With GGA-PBEsol, we obtain for Al2Cu3Y2 (C2/m) a transverse speed of sound in a polycrystal of 2.625 km/s and an elastic Debye temperature of 335.2 K.
Calculations on the (001) surface of Nb2B3 (Cmcm) (9.3 Å film) with HSE12s yield a work function of 4.1 eV.
Calculations on a Sn dopant on a Tl site (Sn_{Tl}) in TlHf2C (P6_3/mmc) (1 in every 8 substituted) with GGA-PBEsol yield a substitution energy of -0.7 eV.
Calculations on a ZnNi4(10-11) slab (R-3m) (4.3-Å-thick slab) with r²SCAN yield a mean distance to the nearest neighbour of 2.365 Å and a distance between the film's outermost nuclei of 3.862 Å.
Calculations on a Se dopant on a Si site (Se_{Si}) in Mg2Si (Fm-3m) (1 in every 16 substituted) with MS-PBEl (remark: doubtful: the moment doesn't fit the electron count, so bands are partly filled on this k-mesh) yield a net spin moment of the cell of 0.993 μB and a largest spin moment on one atom of 0.009 μB.
Calculations on a Ge dopant on a P site (Ge_{P}) in NaCsPH (P3m1) (x_Ge = 16.7%) with r²SCAN (remark: doubtful) yield a mean distance from the doped site to its nearest neighbour of 1.615 Å.
Calculations on a Pd dopant on a Rh site (Pd_{Rh}) (site 4 of 4) in RhRu2 (P3m1) (x_Pd = 8.33%) with GGA-PBEsol yield a lattice constant a of 2.693 Å, a lattice constant c of 25.62 Å, a mean distance from the doped site to its 12 nearest neighbours of 2.687 Å and a change in volume per atom of 0.242 %.
Calculations on a neutral Ni monovacancy (V_{Ni}) in Ni4Hf3Si4 (Immm) (supercell size: 33 atoms, reference: pure elements) with DFT-LDA (remark: doubtful: it includes the strain energy of another functional's geometry) yield a formation energy of 2.3 eV.